First-principles data

## t-phase Hf0.5Zr0.5O2 (P42/nmc) doped with 3.12% La (cation-site basis) and 1.56% H (anion-site basis), no applied stress, one SQS realization with cell contents Zr16Hf15LaO63H
r2SCAN meta-GGA results
remark: the same calculation in r2SCAN+rVV10 missed its lab check
orientationally averaged static dielectric constant, clamped cell: 72.7
smallest principal value of εr^S (static): 18.7
intermediate principal clamped static permittivity ε^S: 85.4
largest principal static relative permittivity ε^S: 114.0